adsorbate-free W (110) facet, surface W atom (bonded to H and 10 W; level with the adsorbate-free surface's top heavy atom; one of 6 alike) beside reacted AsH3 (split into As (on W) and 3 × H (on W)), coverage 0.88 per nm² by r2SCAN+rVV10 (remark: other products may be lower) => bond distance R(W–H) 1.90 Å, min. W-W bond distance 2.68 Å, longest W–W bond 3.17 Å